trigonal RbAu₃Se₂ (space group P3̄m1, No. 164), +1.5% axial strain along [0001] at fixed cross-section
functional: HSE06@PBE
calculated bandgap energy: 2.33 eV